r²SCAN predicts that Ba₈Hf₃Sb₄O₂₄(010) surface (Cmmm, #65) has a surface energy of 1.1 J/m2.
r²SCAN gives Re₂FeNi₁₂Ir₈B₆ (Fm3̄m, #225) an energy of formation of -0.2 eV/atom.
r²SCAN+rVV10 gives the (310) surface of LiRh4InGa4 (P4/m) a surface energy of 1.4 J/m2.
r²SCAN predicts that NbRu3Ga4 (Im-3m) has a density of 9.84 g/cm³, an energy above competing phases of 320 meV/atom, a cohesive energy of 4.76 eV/atom and a states at Fermi level of 0.82 per eV per atom.
r²SCAN predicts that Zn₂Mo₃O₈ (R3̄m, #166) has a density of 6.06 g/cm³, an energy above competing phases of 25 meV/atom and a cohesive energy of 5.24 eV/atom.
r²SCAN gives the (001) surface of SmTc2Ge2 (I4/mmm) a surface energy of 1.5 J/m2.
r²SCAN predicts that Li₃In₃Ga₂Nb₄O₈(0001) surface (P3̄, #147) (remark: on the Ga side of (0001), next to Ga) has a barrier to splitting gaseous H2O in r2SCAN of 1.25 eV, a barrier to splitting adsorbed H2O in r2SCAN of 1.39 eV, a transition-state energy for splitting H2O in r2SCAN of 1.25 eV and an energy of H2O's fragments side by side in r2SCAN of 0.51 eV.
the study of a defect in HSE06 (with r²SCAN+rVV10's lattice and size correction) predicts that Hᵢ in ZnBeTe₂ (I4̄2d, #122) has a defect's donor level by HSE06, below the conduction-band bottom of 1.76 eV, a defect's acceptor level by HSE06, above the valence-band top of 1.00 eV, a defect's deepest level by HSE06, from the nearer band edge of 1.00 eV and a formation energy of interstitial H⁺ at the valence-band top, from H2 gas, by HSE06 of 1.33 eV.